First-principles data

HSE03 run on Si3C [R3m] finished: density of states within about 0.2 eV of the Fermi level = 0.136 states/eV per atom
HISS run on BaIrNiCu [R3m], -0.8% biaxial strain in the (0001) plane finished: density of states within about 0.2 eV of the Fermi level = 0.234 states/eV per atom, energy relative to the unstrained cell = 2.633 meV/atom, mean in-plane stress, positive in tension = -2.503 GPa
r2SCAN+rVV10 run on H-phase AlNTi₂ finished: density of states within about 0.2 eV of the Fermi level = 0.443 states/eV per atom
r2SCAN-L run on IrPdPt₂ [P4/mmm, No. 123], lattice fixed to that of CoPt₂Pd (remark: doubtful) finished: density of states within about 0.2 eV of the Fermi level = 1.708 states/eV per atom